DFT results

Within r2SCAN's harmonic phonons, wurtzite zinc(II) oxide [No. 186] is found to have a zero-point shift of the gap at a fixed lattice, with r2SCAN's phonons of -217 meV and a shift of the gap at 300 K at a fixed lattice, with r2SCAN's phonons of -288 meV.